DFT results

Formula; Symmetry; System; Functional; Result
In3 Se4 Y1; R-3m; -; r2SCAN+rVV10; distance to the next valence band 1.66 eV
Mn1 O5 Sr2 Ti1; Ima2; -; r2SCAN+U; "electron mass (along c) 0.52 m_e; electron mass (along b) 0.54 m_e"
Cs1 F6 Ga1 V1; P312; -; r2SCAN+U; formation energy -3.01 eV/atom
Ca1 Ce1 N2; I41/amd; -; r2SCAN; "mean Bader basin volume (Ca) 12.4 Å³; mean Bader basin volume (Ce) 17.0 Å³; mean Bader basin volume (N) 16.6 Å³"
Ba6 Ge1 Sn2; P-62m; -; r2SCAN; "nearest neighbours (Ba–Sn) 3.48 Å; nearest neighbours (Ba–Ge) 3.50 Å"
Mg3 Pt2 Zn2; C2/m; -; r2SCAN; "interband ε2 (0.5 eV) 44; interband ε2 (0.75 eV) 32; interband ε2 (1 eV) 27; interband ε2 (1.25 eV) 14; interband ε2 (1.5 eV) 9.5; interband ε2 (2 eV) 5.0"
Co1 F1 O4 S1; P-1; -; HSE06; calculated least direct gap 2.64 eV
Co1 Si1 Y2; Amm2; -; r2SCAN; "elastic constant (C44) 42.2 GPa; elastic constant (C55) 48.1 GPa; elastic constant (C66) 62.7 GPa"
Cl8 Pa2 S1; C2/m; -; HSE06; "calculated least direct gap 2.66 eV; calculated band gap with spin-orbit coupling 2.45 eV; calculated least direct gap with spin-orbit coupling 2.47 eV"
Ge1 Sn3 Zr5; P63/mcm; 119Sn Mössbauer spectrum; r2SCAN; "isomer shift against CaSnO3 or SnO2 (Sn) 1.70 mm/s; quadrupole splitting (Sn) 0.91 mm/s; field gradient Vzz (Sn) -10.0 ×10²¹ V/m²; field gradient's asymmetry (Sn) 0.80"
Ti2Ni2Ga; P4/mbm; -; r2SCAN; "permittivity at 633 nm (ε1) 1.5; permittivity at 633 nm (ε2) 32"
As1 C2 Ge1 Ta4; P-6m2; -; r2SCAN; states at the Fermi level 0.23 per eV per atom